Computed values

- MgCdHg2Se4 in P3m1, P3m1 order with 30% unlike pairs: HSE06 hybrid DFT energy measured from that of the P3m1 ordering with an unlike-pair fraction of 20% 1.530 meV/atom
- CaAuF5 in P-1: DFT (PBEsol) bulk modulus B_0 18 GPa
- C8H6S2 in P21/c, no. 14: HSE06+D3 computed minimum direct band gap 3.588 eV, hole effective mass (harmonic mean over directions) 5.056 m0
- Ba2AuN (barium gold nitride) in R3m, no. 160: HSE06 hybrid DFT computed electronic band gap 1.38 eV
- Hg2 Si1 Te4 in P1, no. 1: r2SCAN meta-GGA (remark: doubtful) electron effective mass m* 0.21 m0
- Sc2PtCu2 intermetallic in I4/mmm, no. 139, ε_[110] = -2.4%, uniaxial: r²SCAN+SOC electronic DOS in a window of about ±0.2 eV centered on the Fermi energy 0.362 states/eV per atom
- As1 Lu1 O3 in R3m, no. 160: HSE06 hybrid DFT average volume per atom 16.7 Å^3/atom
- Ca2PbCl6 (calcium lead chloride) in P-31m, no. 162, ordering with P-31m symmetry, 67% of pairs unlike: DFT-LDA computed electronic band gap 3.87 eV
- Bi2 Cd1 K1 Mg1 Na1 in Pmm2, no. 25: SCAN+rVV10 (remark: doubtful: it includes the strain energy of another functional's geometry) E_form -0.43 eV per atom
- Br1 Fe1 Te1 in R3m, no. 160: HSE06 hybrid DFT (remark: not the ground state) total magnetic moment per atom 0.33 μ_B/atom
- HfWSe4 in P2/m, +2.25% biaxial strain in the (001) plane: DFT-LDA electronic DOS in a window of about ±0.2 eV centered on the Fermi energy 0.592 states/eV per atom
- NiVF6 (nickel vanadium fluoride) in R-3, no. 148: r2SCAN meta-GGA (remark: not the ground state) E_form -2.79 eV per atom
- PtCoNi2Al4 intermetallic in Amm2, no. 38: MACE-MPA-0 (machine-learned potential) average volume per atom 12.6 Å^3/atom
- TaSn2PtTe8 in P3m1: PET-OMAD-S (machine-learned potential) (remark: doubtful: it includes the strain energy of another functional's geometry) E_form -0.19 eV per atom
- LaLu5IrS2 in Amm2: r²SCAN+SOC E_form -0.96 eV per atom
- TiMo2Se6 in P3m1, +3.6% shear strain between [1-100] and [11-20]: rev-vdW-DF2 (remark: doubtful: the average over energy may be far from the value at the Fermi level itself, and can even change the other way) electronic DOS in a window of about ±0.2 eV centered on the Fermi energy 0.192 states/eV per atom